Calculated properties

cubic La6Mg23Ge (Fm-3m, no. 225) by DFT (r2SCAN) -> electrons per atom (filled shells, La 5d) 2.8, band centre from the Fermi level (filled shells, La 5d) -1.23 eV, electrons per atom (filled shells, La 4f) 0.1, band centre from the Fermi level (filled shells, La 4f) -0.87 eV, electrons per atom (filled shells, Ge 4s) 1.4, band centre from the Fermi level (filled shells, Ge 4s) -7.64 eV
VW2Mo (P4/mmm) by DFT (r2SCAN) -> electrons per atom (filled shells, V 3d) 3.9, band centre from the Fermi level (filled shells, V 3d) -1.79 eV, electrons per atom (filled shells, W 5d) 4.9, band centre from the Fermi level (filled shells, W 5d) -2.60 eV, electrons per atom (filled shells, Mo 4d) 5.3, band centre from the Fermi level (filled shells, Mo 4d) -2.90 eV
triclinic C26H34N2O4 (P-1, no. 2) by r2SCAN+rVV10 -> electrons per atom (filled shells, N 2p) 3.2, band centre from the valence band top (filled shells, N 2p) -4.99 eV
orthorhombic Y2NiGe3 (Pmm2, no. 25) by DFT (r2SCAN) -> electrons per atom (filled shells, Ge 4p) 3.0, band centre from the Fermi level (filled shells, Ge 4p) -3.48 eV
tetragonal MgIn9Ga2 (P4/mmm, no. 123) by DFT (r2SCAN) -> electrons per atom (filled shells, Ga 4p) 1.7, band centre from the Fermi level (filled shells, Ga 4p) -3.57 eV
monoclinic Cs2Np2O7 (C2/m, no. 12) by r2SCAN+U -> electrons per atom (filled shells, Cs 5p) 5.9, band centre from the valence band top (filled shells, Cs 5p) -6.90 eV, electrons per atom (filled shells, Np 6d) 1.7, band centre from the valence band top (filled shells, Np 6d) -3.27 eV, electrons per atom (filled shells, Np 5f) 3.6, band centre from the valence band top (filled shells, Np 5f) -1.54 eV
C15H16O2S (P-1) by r2SCAN+rVV10 -> electrons per atom (filled shells, C 2p) 2.8, band centre from the valence band top (filled shells, C 2p) -5.12 eV, electrons per atom (filled shells, H 1s) 0.7, band centre from the valence band top (filled shells, H 1s) -5.65 eV, electrons per atom (filled shells, O 2p) 4.6, band centre from the valence band top (filled shells, O 2p) -4.98 eV
tetragonal CoRhIrPt (P4mm, no. 99) by DFT (r2SCAN) -> electrons per atom (filled shells, Pt 5d) 8.9, band centre from the Fermi level (filled shells, Pt 5d) -3.79 eV
orthorhombic MnRuSi (Pnma, no. 62) by DFT (r2SCAN) -> electrons per atom (filled shells, Mn 3d) 5.5, band centre from the Fermi level (filled shells, Mn 3d) -3.05 eV, electrons per atom (filled shells, Ru 4d) 7.6, band centre from the Fermi level (filled shells, Ru 4d) -2.77 eV, electrons per atom (filled shells, Si 3p) 2.9, band centre from the Fermi level (filled shells, Si 3p) -4.03 eV
orthorhombic BaY2O4 (barium yttrium oxide) (Pnma, no. 62) by DFT (r2SCAN) -> electrons per atom (filled shells, Ba 5p) 5.9, band centre from the valence band top (filled shells, Ba 5p) -10.61 eV, electrons per atom (filled shells, Y 4d) 1.2, band centre from the valence band top (filled shells, Y 4d) -1.82 eV, electrons per atom (filled shells, O 2p) 5.1, band centre from the valence band top (filled shells, O 2p) -1.25 eV
tetragonal ordered Hf0.5Zr4.5Sn (P4/mmm, no. 123) by DFT (r2SCAN) -> electrons per atom (filled shells, Sn 5p) 3.1, band centre from the Fermi level (filled shells, Sn 5p) -2.91 eV
monoclinic AsN (arsenic mononitride) (C2/m, no. 12) by r2SCAN+rVV10 -> electrons per atom (filled shells, As 4s) 1.8, band centre from the valence band top (filled shells, As 4s) -9.81 eV, electrons per atom (filled shells, As 4p) 3.0, band centre from the valence band top (filled shells, As 4p) -2.44 eV, electrons per atom (filled shells, N 2p) 3.0, band centre from the valence band top (filled shells, N 2p) -6.58 eV
orthorhombic Ba4ZnGa3 (Pmm2, no. 25) by DFT (r2SCAN) -> electrons per atom (filled shells, Ba 5p) 6.0, band centre from the Fermi level (filled shells, Ba 5p) -14.25 eV, electrons per atom (filled shells, Zn 3d) 10, band centre from the Fermi level (filled shells, Zn 3d) -7.38 eV, electrons per atom (filled shells, Ga 4s) 1.4, band centre from the Fermi level (filled shells, Ga 4s) -6.01 eV
monoclinic C9H11Cl2NO2 (C2/m, no. 12) by r2SCAN+rVV10 -> electrons per atom (filled shells, N 2p) 3.8, band centre from the valence band top (filled shells, N 2p) -5.28 eV, electrons per atom (filled shells, Cl 3p) 5.1, band centre from the valence band top (filled shells, Cl 3p) -2.46 eV
tetragonal Pt2PdIn (I-4m2, no. 119) by DFT (r2SCAN) -> electrons per atom (filled shells, Pt 5d) 9.1, band centre from the Fermi level (filled shells, Pt 5d) -2.87 eV, electrons per atom (filled shells, Pd 4d) 9.3, band centre from the Fermi level (filled shells, Pd 4d) -2.78 eV, electrons per atom (filled shells, In 5s) 1.1, band centre from the Fermi level (filled shells, In 5s) -6.58 eV
SrLaMn2O6 (I-42m) by r2SCAN+U -> electrons per atom (filled shells, O 2p) 5.0, band centre from the Fermi level (filled shells, O 2p) -3.49 eV